Computed values

We ran r²SCAN+SOC on LuAgPb [P-62m, no. 189] (geometry optimized at the r²SCAN level) and found that its areal ballistic conductance for transport normal to the (0001) plane is 0.0972 ×10¹⁵ S/m², its areal ballistic conductance for transport normal to the (10-10) plane is 0.0604 ×10¹⁵ S/m², its areal ballistic conductance for transport normal to the (11-20) plane is 0.0592 ×10¹⁵ S/m² and its areal ballistic conductance for transport normal to the (10-11) plane is 0.0903 ×10¹⁵ S/m².
We ran transition-state theory on optB88-vdW//r²SCAN+rVV10 on the reaction [S]* + SiH2(NEt2)2 → NEt2* + [S]SiH2(NEt2) (SiH2(NEt2)2 = bis(diethylamino)silane) at a full inhibitor layer of butanethiol (bound by BuSH → C4H9* + S* + ½ H2; 2.7 per nm²) on bare tungsten(110) (at a gas pressure of 10 Pa, in a 1.48 nm² simulation cell) (remark: not checked against measurements; from a constrained structure, not a true saddle; the final products' energy is unknown; with estimated vibrations) and found that its log10 of net reaction events per site per second at 150 °C, disregarding competing reactions is -25.8, its log10 of net reaction events per site per second at 250 °C, disregarding competing reactions is -21.6 and its log10 of net reaction events per site per second at 350 °C, disregarding competing reactions is -18.7.
We ran PBE0-D3(BJ)//ωB97X-D3(BJ) on the gas-phase dissociative electron attachment e⁻ + SnH2Me → SnH2 + CH3⁻ (remark: not checked against measurements) and found that its thermochemical threshold E_th(0 K) is 1.83 eV.
We ran RPBE//rev-vdW-DF2 on Ir(211) with adsorbed CH2CCCH2CHC (remark: the same calculation in rev-vdW-DF2 missed its lab check) and found that its formation energy referenced to gas-phase CH4 and H2 is 6.83 eV.
We ran r²SCAN ΔSCF on a Ga atom (neighbours O at 1.84, 1.85 and 1.87 Å; H at 1.59 Å; nearest metal Ga at 3.08 Å; 1.59 Å from the defect) at an O vacancy holding two H (charge 0; as two H on metals; the missing O was bonded to 2 In and 1 Ga; nearest metals Ga at 1.8 Å, In at 2.1 Å, In at 2.4 Å, Ga at 3.4 Å and Zn at 3.5 Å) in a-In–Ga–Zn–O with cation ratio In:Ga:Zn = 3:1:2 (remark: not checked against measurements; a learned potential made the glass) and found that its Ga 2p XPS binding energy shift vs. the mean over Ga atoms in the defect-free film is 0.39 eV.
When a Zn atom (bonded to 4 O; 3.60 Å from the defect) at interstitial H (charge -1; as H on metal; nearest metals In at 1.7 Å, Ga at 2.5 Å, Ga at 2.6 Å, Zn at 3.2 Å and Ga at 3.3 Å) in amorphous In-Ga-Zn oxide (In:Ga:Zn = 2:2:1) is calculated with HSE06 on r²SCAN geometries (remark: such values missed their lab check; a learned potential made the glass; usually not the lowest form at this charge; includes a lasting rearrangement of the glass), the zinc-67 quadrupolar coupling C_Q is -14.9 MHz.
We ran DD-PBE0 on F on O's site in amorphous In-Ga-Zn oxide (In:Ga:Zn = 10:1:1) (at an O site originally bonded to In at 2.11 Å, In at 2.18 Å, In at 2.20 Å, In at 2.44 Å) (remark: a learned potential made the glass; not checked against measurements; one site in one model) and found that its reaction energy E_r for occupying the vacant O site from ½F2 (charge state going from 0 to +1, electron chemical potential at the CBM, negative if downhill) is -4.66 eV and its reaction energy E_r for occupying the vacant O site from ½F2 (charge state going from +2 to +1, electron chemical potential at the CBM, negative if downhill) is -4.62 eV.
We ran scalar-relativistic r²SCAN on a pair of neutral Fe and Rh atoms in vacuum (in the lowest electronic state located) and found that its energy of the HOMO with the atoms 1.2 Å apart is -3.75 eV, its energy of the HOMO with the atoms 1.3 Å apart is -3.80 eV, its energy of the HOMO with the atoms 1.4 Å apart is -3.70 eV, its energy of the HOMO with the atoms 1.5 Å apart is -3.85 eV, its energy of the HOMO with the atoms 1.6 Å apart is -3.77 eV and its energy of the HOMO with the atoms 1.8 Å apart is -4.44 eV.
We ran LAK on r²SCAN geometries on an O vacancy (charge +1; the missing O was bonded to 1 In, 1 Ga and 2 Zn; nearest metals Zn at 1.9 Å, Ga at 2.0 Å, In at 2.5 Å, Zn at 2.9 Å and Ga at 3.7 Å) in a-InGaZnO4 (cooling rate 3 K/ps) (remark: not checked against measurements; a learned potential made the glass; this form is never the stable one in HSE06) and found that its second-moment width √M_2 of the full In, Ga and H ESR hyperfine envelope is 127.7 mT, its standard deviation of the full EPR spectrum due to In, Ga and H hyperfine splittings excluding the largest-contributing nucleus is 14.3 mT and its spin participation ratio (as a fraction of a cell of about 170 atoms) is 0.032.
When a pair of neutral H and Ru atoms in vacuum (collision: head-on, energy: CM frame, electronic state: lowest found) is calculated with scalar-relativistic LDA (remark: not checked against measurements), the distance of closest approach r_0 at E = 1 eV is 1.072 Å, the distance of closest approach r_0 at E = 3 eV is 1.010 Å, the distance of closest approach r_0 at E = 10 eV is 0.878 Å, the distance of closest approach r_0 at E = 30 eV is 0.709 Å, the distance of closest approach r_0 at E = 100 eV is 0.511 Å and the distance of closest approach r_0 at E = 300 eV is 0.3417 Å.
We ran PBEsol ΔSCF on r²SCAN geometries on a carbon atom occupying an oxygen lattice site paired with a nitrogen atom occupying an oxygen lattice site in ordered Hf0.5Zr0.5O2 [Pc, no. 7] (polar orthorhombic phase, Hf and Zr in alternate (001) planes, charge +1, on the O site with 2 Hf at 2.12 to 2.24 Å and 2 Zr at 2.15 to 2.26 Å and the O site with 2 Hf at 2.13 to 2.25 Å and 2 Zr at 2.13 to 2.26 Å, atom: N with 1 C at 1.32 Å, 2 Zr at 2.17 to 2.22 Å and 2 Hf at 2.39 to 2.71 Å, part of the defect) (remark: such values missed their lab check) and found that its N 1s core-level shift with respect to N_O in the -1 charge state is 2.71 eV.
When a free film of brookite (Pbca) TiO2 (with water at a chemical potential of -1.0 eV from a free molecule's energy at 0 K, from bulk and surface energies alone) is calculated with one-shot HSE06 on r²SCAN+rVV10 orbitals and geometries (remark: the same calculation in r2SCAN+rVV10 missed its lab check; probably wrong, as the bulk phases come out in the wrong order), the thickness above which it is more stable than the rutile (P42/mnm) phase (at that phase's density) is 2.5 nm.
We ran transition-state theory on r²SCAN+rVV10 on (tert-butylimido)tris(dimethylamido)tantalum adsorbed on amorphous Si3N4 with 4.3 NH2 and 4.3 NH per 100 Å² of surface (at a gas pressure of 10 Pa, in a 1.16 nm² simulation cell) (remark: not checked against measurements; crowded by its periodic images; one patch of a glass that a learned potential made; the slab has a lower form) and found that its base-10 logarithm of the equilibrium fractional coverage of the intact adsorbate at 250 °C, without reactions is -5.1.
When the gas-phase dissociative electron attachment e⁻ + SeCl(NHMe) → Se(NHMe)⁻ + Cl is calculated with ωB97M-V//ωB97X-D3(BJ) (remark: not checked against measurements), the thermochemical threshold E_th(0 K) is 1.23 eV.
When the etch step (*O)2SiF2 + CH2F2(g) → (*O)SiF3 + *OCH2F (CH2F2 breaking the Si-O back bond; once the site has reacted with 1 HF) on SiO2 (amorphous, OH surface density 4.1/nm²) (1.45 nm² slab cell, reaction at the Si with starting bonds of 1.57 and 1.58 Å to F and 1.60 and 1.61 Å to O, of which the 1.61 Å one is cleaved) is calculated with transition-state theory on HSE06-D3(BJ)//r²SCAN+rVV10 with a CCSD(T) cluster correction (remark: r2SCAN+rVV10 missed its lab check on barriers; one patch of a glass that a learned potential made; one site of one small amorphous model; the surface is metastable, as it has a lower form), the log10 reaction rate (s⁻¹ per free site, from gas, 1 Torr, 25 °C) is -36.0, the log10 reaction rate (s⁻¹ per free site, from gas, 1 Torr, 250 °C) is -20.0, the log10 reaction rate (s⁻¹ per free site, from gas, 1 Torr, 600 °C) is -11.3, the log10 of the forward rate constant (s⁻¹) at 25 °C, starting from the adsorbed reactant is -32.2, the log10 of the forward rate constant (s⁻¹) at 250 °C, starting from the adsorbed reactant is -13.5 and the log10 of the forward rate constant (s⁻¹) at 600 °C, starting from the adsorbed reactant is -3.5.
When W on the Al site at the Σ3 (112)[1-10] symmetric tilt grain boundary of CsCl-type RuAl (4.59 solute atoms/nm²) is calculated with r²SCAN + Landauer transport (remark: this method missed its lab check on pure metals' clean boundaries; may not be converged), the Δγ_GB (specific resistance change from the clean GB) is 0.534 fΩ m², the RA product is 1.19 fΩ m², the 1 − T̄ (T̄ = mean electron transmission probability) is 61.9 % and the ballistic Landauer conductance per unit area is 0.5205 ×10¹⁵ S/m².
We ran r²SCAN+rVV10 on initially bare α-MoO3(010), after adsorbing 10.8 HF per nm² (1.29 nm² cell) (remark: a rebuilt layer, which a real surface needn't reach; the slab may be too thin) and found that its mean Bader charge before the modification, lifted surface O bonded to 2 H of the added atoms is -0.96 e and its average Bader atomic charge after the modification, for lifted surface O bonded to 2 of the added H is -1.26 e.
When an O atom (neighbours Zn at 1.93 Å (which has 4 O), Zn at 1.96 Å (4 O), Zn at 1.98 Å (3 O), Zn at 2.01 Å (4 O); 2.6 Å from the defect) at an O vacancy holding one H (charge +1; as H on metal; the missing O was bonded to 1 In and 3 Zn; nearest metals Zn at 1.7 Å, Zn at 1.9 Å, In at 2.2 Å, Zn at 2.5 Å and Ga at 3.6 Å) in a-In–Ga–Zn–O with cation ratio In:Ga:Zn = 1:1:4 is calculated with DFT (r2SCAN) (remark: such values missed their lab check; a learned potential made the glass), the C_Q(¹⁷O) is 1.67 MHz and the EFG asymmetry parameter η is 0.23.
When interstitial H near the interface of amorphous Al2O3 on β-Ga2O3(-201) (distance to interface 2 = 1.1 Å, in a-Al2O3, CN(O) = 1 at q = +1, CN(Ga) = 1 at q = -1) is calculated with DFT (r2SCAN) (remark: one site in one model; shallow levels aren't counted), the stable charge with the Fermi level at the VBM of β-Ga2O3 is 1 e and the stable charge with the Fermi level at the CBM of β-Ga2O3 is -1 e.
We ran a mean-field microkinetic model on rev-vdW-DF2 (worse than guessing on published processes) on thermal (plasma-free) ALD of Mo on Mo(110), MoO2Cl2 + Zn(C2H5)2 chemistry (doses: 10 Pa for 2 s then 100 Pa for 10 s, with 5 s purges) (remark: this model missed its lab check; saturation is unsure, as dense layers rebuild the surface; no growth of Mo, with solid C favoured; that may be false, as this functional puts deposition too far uphill) and found that its net Mo loading per cycle at T = 100 °C is 0.00 atoms/nm² and its net Mo loading per cycle at T = 200 °C is 0.00 atoms/nm².
We ran r²SCAN-D4//ωB97X-D3(BJ) on the gas-phase dissociation RuCpCl(CO)2 → RuCl(CO)2 + Cp (remark: not checked against measurements) and found that its bond dissociation energy at 0 K is 3.23 eV.
When the Si atom adsorbed on the Ni/Si-terminated (110) surface of L1_2 Ni3Si (non-reconstructed surface, lowest-γ termination) is calculated with RPBE (remark: not checked against measurements; uses lower magnetic states in which it wasn't relaxed), the effective formation energy at 300 °C relative to the stoichiometric bulk crystal is 0.96 eV.
We ran rev-vdW-DF2 on the Rh(CH2CHCH2)(CO)* fragmentation step giving Rh(CO)* + CH2CHCH2* on a RhAl(110) slab with an Al/Rh mixed termination (remark: this method missed its lab check; close to its periodic image, so may depend on the cell's size) and found that its activation energy from the adsorbed reactant is 1.00 eV.
We ran DFT (r2SCAN) on a carbon atom occupying an oxygen lattice site paired with a magnesium atom occupying a hafnium lattice site in baddeleyite-type HfO2 (energetically preferred configuration in each charge state) (remark: not checked against measurements) and found that its P_min (q = +2, E_F at VBM), lowest principal value of the elastic dipole tensor P_ij (P > 0 for expansion) is -1.5 eV, its median eigenvalue of P_ij for q = +2 and E_F = E_v (positive = lattice expansion) is 2.1 eV and its largest eigenvalue of the defect force-dipole tensor at charge +2, with the Fermi level at the valence band edge (positive when the defect expands the lattice) is 5.0 eV.
We ran DFT (r2SCAN) on Nb5Si3B [P63/mcm] (r2SCAN structure) and found that its Fermi velocity averaged over the Fermi surface is 4.15 ×10⁵ m/s.
We ran DFT (r2SCAN) on hydrogen interstitial (H_i) in amorphous In-Zn oxide with In:Zn = 1:2 (charge state q = -1, hydrogen forming 1.59 and 1.88 Å bonds to Zn and a bond of 2.17 Å to In, with its nearest O at 2.43 Å) (remark: a learned potential made the glass; this method's wavenumbers just missed their lab check) and found that its highest harmonic vibrational frequency of H is 1650 cm^-1 and its net Bader charge of H is -0.41 e.
When gaseous MoF5(OH) (name: pentafluoro(hydroxo)molybdenum) is calculated with ωB97M-V//ωB97X-D3(BJ), the Mo-centred 4d character of the orbital holding the additional electron in the structurally relaxed anion is 64 %, the F-centred 2p character of the orbital holding the additional electron in the structurally relaxed anion is 23 %, the fraction of the excess-electron orbital not spanned by the occupied free-atom shells at the anion equilibrium geometry is 7 % and the r_rms (added-electron orbital, anion at its optimized geometry) is 1.3 Å.
When single W atom on freestanding monolayer 1H-MoSe2 with one Mo and its six coordinating Se atoms removed (at the first-order saddle point of the penetration path) is calculated with r²SCAN+rVV10, the deformation energy, E_def, of the 2D sheet is 3.04 eV.
We ran r²SCAN+rVV10 on the reaction RuO4 → RuO3* + O* at a full inhibitor layer of trimethoxy(propyl)silane (bound by Si(nPr)(OMe)3 → SiC6H15O3* + ½ H2; 1.9 per nm²), less one molecule per cell, on bare Ru(0001) (1.57 nm² cell) (remark: an unconfirmed saddle) and found that its atoms-in-molecules (AIM) charge of the reacting O atom at the transition state is -0.98 e.
We ran r²SCAN+rVV10 on tetragonal (P42/nmc) ZrO2 with Te on 12.5% of the cation sites (stress-free, one quasi-random Zr28Te4O64 cell) (remark: not checked against measurements; the tetragonal cell is distorted, and is tetragonal only on average; the cell is held, and may deform if free) and found that its ⟨ε_∞⟩ is 5.28.
When a Zn atom (bonded to 4 O at 1.91 to 2.05 Å) (the lower in coupling of 2 such) in a-In–Ga–Zn–O with cation ratio In:Ga:Zn = 1:3:6 (defect-free, melt-quenched sample 4) is calculated with r²SCAN with semicore states (remark: such values missed their lab check; a learned potential made the glass), the zinc-67 quadrupolar coupling C_Q is 13.7 MHz.
We ran ωB97M-V//ωB97X-D3(BJ) on gaseous HfF3(py) (name: trifluoro(pyridine)hafnium) (remark: not checked against measurements) and found that its AEA (anion rearranges) is 1.64 eV.